Simulation summary

Within r2SCAN+rVV10, the reaction [C4H9S]* + MoCl5 → Cl* + [C4H9S]MoCl4 at a full inhibitor layer of butanethiol (bound by BuSH + NH2* → C4H9S* + NH3; 3.4 per nm²) on NH$_{2}$/H-terminated Si(100)-(2×1) (one of each per dimer, all NH$_{2}$ on the same side of the dimer row) (1.18 nm² supercell) is found to have a TS bond length of the reacting Mo–S pair of 2.36 Å, a TS bond length of the reacting Cl–Si pair of 2.52 Å, a TS bond length of the reacting Mo–Cl pair of 2.48 Å and a TS bond length of the reacting S–Si pair of 2.85 Å.